Calculated properties

[DFT (r2SCAN)] Sr2Ga2O5 (space group Immm): ΔE_f = -2.33 eV/atom
[DFT (PBEsol)] CdSrCrSnO6 (space group F-43m): ΔE_f = -1.83 eV/atom
[SevenNet-l3i5+D3(BJ) (machine-learned potential)] C2H8CdI2N4O2 (space group P2_1/c): ΔE_f = -0.62 eV/atom
[rSCAN] Pb2TaO4 (space group I4/mmm) (remark: doubtful: it includes the strain energy of another functional's geometry): ΔE_f = -1.91 eV/atom
[rev-vdW-DF2] mitrofanovite Pt3Te4 (space group R-3m) (remark: doubtful: two programs disagree under rev-vdW-DF2): ΔE_f = -0.35 eV/atom
[DFT (PBEsol)] BaCu2BiSb (space group Pmmn): ΔE_f = -0.45 eV/atom
[DFT (r2SCAN)] CsGa5S8 (space group C2/m): ΔE_f = -0.86 eV/atom
[vdW-DF2] Rh2MnIn (space group P4/mmm): ΔE_f = -0.22 eV/atom
[optB88-vdW] Sn2ZnSb2 (space group P3m1): ΔE_f = 0.08 eV/atom
[DFT (r2SCAN)] Li2InGaS4 (space group I-42m): ΔE_f = -1.17 eV/atom
[PET-OMat-S (machine-learned potential)] AuAgSi4P4 (space group P2/c): ΔE_f = 0.13 eV/atom
[DFT (r2SCAN)] LiAg2BiCl6 (space group R3): ΔE_f = -1.11 eV/atom
[DFT (r2SCAN)] C2GeSi (space group R3m): ΔE_f = 0.40 eV/atom
[optPBE-vdW] TiInF6 (space group R-3m): ΔE_f = -2.95 eV/atom
[DFT (PBEsol)] TaNb4TiC3 (space group Cm): ΔE_f = -0.60 eV/atom
[DFT (PBEsol)] BaAg2InSe4 (space group I-42m): ΔE_f = -0.72 eV/atom
[hybrid DFT (HSE06)] MnW3Co8 (space group P-4m2) (remark: doubtful: it includes the strain energy of another functional's geometry): ΔE_f = 0.11 eV/atom
[hybrid DFT (HSE06)] Y2Pt5P2 (space group P4/mmm): ΔE_f = -1.18 eV/atom
[DFT (r2SCAN)] TiPd2O6 (space group P-31m): ΔE_f = -1.38 eV/atom
[r²SCAN+D3(BJ)] TiSn3S6Te2 (space group P3m1): ΔE_f = -0.64 eV/atom
[DFT (r2SCAN)] Ba5Hf4Te13 (space group I4/mmm): ΔE_f = -1.36 eV/atom
[r²SCAN+rVV10] Pb3Zn3SeTe5 (space group P3m1) (remark: doubtful: it includes the strain energy of another functional's geometry): ΔE_f = -0.38 eV/atom
[MACE-MPA-0 (machine-learned potential)] BaCa2Cu2Si2 (space group R-3m): ΔE_f = -0.33 eV/atom
[DFT (PBEsol)] zinc-blende SiSn: ΔE_f = 0.13 eV/atom